Formula & Symmetry & Case & Functional & Remark & Result & measured \\
\hline
BaSrCoNiO5 & Pmmm & - & DFT (PBE) & - & DOS near E$_{F}$ (about ±0.2 eV) 0.796 states/eV per atom; spin polarisation in the vicinity of the Fermi level -88.34 %; maximum site-projected spin moment 2.364 μB & - \\
manganese distannide & I4/mcm & (100) in-plane biaxial strain of -1.5% & LDA (VWN) & - & DOS near E$_{F}$ (about ±0.2 eV) 0.601 states/eV per atom; spin polarisation in the vicinity of the Fermi level -30.81 %; maximum site-projected spin moment 1.978 μB & unstrained MnSn2 (tetragonal, I4/mcm): ordered moment = 2.3 μB (for Mn, neutron diffraction) \\
C3 Nb2 Si1 Ta2 & R3m & uniaxial [0001] strain of +1.5% & DFT-LDA & - & DOS near E$_{F}$ (about ±0.2 eV) 0.503 states/eV per atom; elastic strain energy 2.409 meV atom⁻¹; uniaxial stress σ (positive in tension) 4.378 GPa & - \\
Ge1 Pd4 Si1 & C2/m & P = 6 GPa & r2SCAN meta-GGA & - & DOS near E$_{F}$ (about ±0.2 eV) 0.340 states/eV per atom & - \\
post-perovskite calcium iridate & - & P = 16 GPa & optB88-vdW & doubtful & DOS near E$_{F}$ (about ±0.2 eV) 0.629 states/eV per atom; maximum site-projected spin moment 0.000 μB & - \\
RhO2 & - & sheet & DFT (PBEsol) & - & DOS near E$_{F}$ (about ±0.2 eV) 0.942 states/eV per atom & - \\
Ti4AlN5 & R-3m & - & optB88-vdW & - & DOS near E$_{F}$ (about ±0.2 eV) 0.322 states/eV per atom & - \\
CsCl-type NiMn & - & lattice parameters set to NiZn values & DFT (PBEsol) & - & DOS near E$_{F}$ (about ±0.2 eV) 0.815 states/eV per atom; average Fermi velocity 3.361 10⁵ m/s; spin polarisation in the vicinity of the Fermi level -57.38 %; maximum site-projected spin moment 3.279 μB & - \\
niobium(IV) oxide & I4$_{1}$/amd & (001) in-plane biaxial strain of -0.5% & DFT (PBE) & - & DOS near E$_{F}$ (about ±0.2 eV) 0.254 states/eV per atom; elastic strain energy 1.363 meV atom⁻¹; mean in-plane stress σ$_{∥}$ (positive = tensile) -3.451 GPa & - \\
CrB-type yttrium monosilicide & - & (100) plane strained biaxially by +2.4%, remaining dimensions unchanged & DFT (PBE) & - & DOS near E$_{F}$ (about ±0.2 eV) 0.570 states/eV per atom; average Fermi velocity 4.155 10⁵ m/s; elastic strain energy 15.66 meV atom⁻¹; mean in-plane stress σ$_{∥}$ (positive = tensile) 4.558 GPa & - \\
TaWN2 & P-3m1 & - & DFT (PBE) & - & DOS near E$_{F}$ (about ±0.2 eV) 0.416 states/eV per atom; average Fermi velocity 5.896 10⁵ m/s & - \\
copper indium oxide & P4mm & P = 4 GPa & DFT (PBEsol) & - & DOS near E$_{F}$ (about ±0.2 eV) 0.294 states/eV per atom; average Fermi velocity 5.673 10⁵ m/s & - \\
CuZnS2 & P-4m2 & - & r2SCAN meta-GGA & - & DOS near E$_{F}$ (about ±0.2 eV) 0.666 states/eV per atom; average Fermi velocity 3.288 10⁵ m/s & - \\
HfVS4 & P-4m2 & - & TPSS & - & DOS near E$_{F}$ (about ±0.2 eV) 0.540 states/eV per atom; spin polarisation in the vicinity of the Fermi level 77.54 %; maximum site-projected spin moment 1.376 μB & - \\
B1 holmium monoarsenide & - & - & DFT (PBE) & not the ground state & DOS near E$_{F}$ (about ±0.2 eV) 8.467 states/eV per atom; average Fermi velocity 0.307 10⁵ m/s; spin polarisation in the vicinity of the Fermi level -97.45 %; maximum site-projected spin moment 3.738 μB & - \\
hcp platinum & P6$_{3}$/mmc & - & WC & - & DOS near E$_{F}$ (about ±0.2 eV) 1.855 states/eV per atom; average Fermi velocity 3.821 10⁵ m/s & - \\